Computed values

According to PBEsol, nickel diffusion along the Σ5 (310)[001] symmetric tilt grain boundary in fcc copper (remark: the same calculation in r2SCAN missed its lab check) has an energy of the substitutional Ni above the most stable state of Ni there of 0.00 eV, an energy of the pair of substitutional Ni and a vacancy on Cu sites above the most stable state of Ni there of 0.74 eV and an energy of the Ni interstitial or interstitialcy above the most stable state of Ni there of 0.30 eV.

At the PBEsol level, Ni diffusion in bulk bcc W (remark: the same calculation in r2SCAN missed its lab check) shows an energy of the substitutional Ni above the most stable state of Ni there of 0.00 eV, an energy of the pair of substitutional Ni and a vacancy on W sites above the most stable state of Ni there of 3.19 eV and an energy of the Ni interstitial or interstitialcy above the most stable state of Ni there of 5.69 eV.